[r²SCAN with HSE06 band edges] GaN(000-1)–YRh5 interface (remark: this method failed its lab check): electron barrier height = 0.88 eV, hole barrier height = 2.27 eV
[DFT-r2SCAN] substitutional Ga on the Ge site at the NiGe(212)/Ge(001) interface, 1.55×10¹⁴/cm² (remark: the contact is strongly strained; an idealized interface; this method failed its lab check): energy change on moving the impurity from the main interface site to the Ge site in the bulk of NiGe = 0.17 eV
[r²SCAN+rVV10 with HSE06 band edges] SrSb2O6(10-11)/cubic BN(110) heterojunction: valence-band offset (SrSb2O6 minus BN) = -2.26 eV, conduction-band offset (SrSb2O6 minus BN) = -3.20 eV
[a dielectric-dependent hybrid + SOC] junction between Sr0.5Ca0.5Hf0.75Sn0.25O3 and SrSnO3 on AgTa0.5Nb0.5O3(001) (remark: this method failed a lab check: barrier for electrons): conduction-band offset (SrSnO3 minus Sr0.5Ca0.5Hf0.75Sn0.25O3) = -2.571 eV
[r²SCAN+rVV10] Dy(0001)/In4Sn3O12(01-1) interface (remark: this method failed a lab check: work of separation): work of separation W_sep = 3.94 J/m^2
[r²SCAN+rVV10] TiW(100) [bcc (100)]/TiN(100) interface: work of separation W_sep = 2.47 J/m^2, shortest interatomic distance across the interface = 2.05 angstrom, work function of TiW minus that of TiN = 1.02 eV
[r²SCAN+rVV10] Sr2B2O5(101)/Y3GaO6(110) interface: work of separation W_sep = 1.51 J/m^2, shortest interatomic distance across the interface = 2.34 angstrom, interface dipole (ID) = -2.00 eV
[r²SCAN+rVV10] ZnSe(110)/CuAlSe2(110) heterojunction (remark: this method missed its lab check): conduction-band offset (ZnSe minus CuAlSe2) = -0.58 eV